DFT results

Q: What does hybrid DFT (HSE06) give for rhombohedral NbSnPtS$_{6}$ (R3) (remark: doubtful: it includes the strain energy of another functional's geometry)?
A: The E$_{form}$ is -0.56 eV atom⁻¹.

Q: What does DFT (PBEsol) give for orthorhombic Mo$_{3}$Ir$_{4}$Co (Cmm2)?
A: The average volume per atom is 14.1 Å³ per atom.

Task: estimate the MACE-MPA-0 (machine-learned potential) result for rhombohedral Ta$_{2}$WCo$_{9}$ (R3m) (+1.5% biaxial strain in the (10-10) plane).
Answer: average volume per atom 12.2 Å³ per atom

Task: estimate the DFT (r2SCAN) result for tetragonal ZrNi$_{2}$As$_{2}$ (I4/mmm).
Answer: average volume per atom 15.0 Å³ per atom

Q: What does DFT (r2SCAN) give for VCo4Ga3 (Cmmm) (Cmmm order with 42% unlike pairs)?
A: The density is 8.805 g/cm³, the mean NN distance is 2.455 Å, the unit-cell edge length a is 5.708 Å, the lattice constant b is 11.51 Å and the lattice parameter c is 5.694 Å.

Q: What does DFT (r2SCAN) give for monoclinic FePSe (P2$_{1}$/c) (+1.5% uniaxial strain along [001], other dimensions held) (remark: doubtful: the gap is so narrow that the bands may be inverted)?
A: The direction-averaged hole mass m$_{h}$ (harmonic mean) is 1.069 m_e.

Q: What does HSEsol give for rhombohedral HgInPSe (R3m)?
A: The theoretical lowest direct band-gap energy E$_{dir}$ is 0.489 eV.

Task: estimate the MACE-MPA-0 (machine-learned potential) result for tetragonal CaAl$_{2}$ZrO$_{6}$ (P4/mmm).
Answer: average volume per atom 10.0 Å³ per atom

Q: What does DFT (LDA) give for Mg4S2SeTe (P3m1)?
A: The theoretical lowest direct band-gap energy E$_{dir}$ is 1.076 eV.

Q: What does hybrid DFT (HSE06) give for monoclinic In$_{2}$Ga$_{2}$BAs$_{5}$ (Cm) (-2% uniaxial strain along [100])?
A: The theoretical E$_{g}$ is 0.90 eV.

Task: estimate the HSE06+D3(BJ) result for triclinic C$_{10}$H$_{8}$N$_{2}$S (P-1) (at 4.5 GPa) (remark: without LO-TO splitting).
Answer: maximum zone-center phonon frequency (no LO-TO splitting) 3299 1/cm

Q: What does PBEsol+D3 give for orthorhombic Ba$_{2}$ZnBi$_{2}$ (Ibam) (+2.4% uniaxial strain along [010])?
A: The theoretical E$_{g}$ is 0.27 eV.

Q: What does hybrid DFT (HSE06) give for CoPt (Pmma) (at 20 GPa)?
A: The theoretical E$_{g}$ is 0.00 eV.
In experiments on CoPt (phase not stated) at ambient pressure, the band gap is 0 eV (metallic, no gap).

Q: What does PBEsol+DMFT give for monoclinic Rb$_{4}$CuAu$_{3}$O$_{8}$ (Cm) (at 2 GPa)?
A: The long-time d-shell moment in the paramagnet (maximum over sites) is 0.039 μB and the max. instantaneous d moment is 0.827 μB.

Q: What does WC give for orthorhombic ordered MoIn$_{0.5}$Ga$_{0.5}$O$_{4}$ (Imm2) (at 5 GPa)?
A: The magnetic moment is 0.15 Bohr magnetons per atom.

Task: estimate the PET-OMat-S+D3(BJ) (machine-learned potential) result for cubic HfMnRhGe (F-43m).
Answer: lowest optical phonon frequency at Γ (imaginary shown as negative) 178.9 1/cm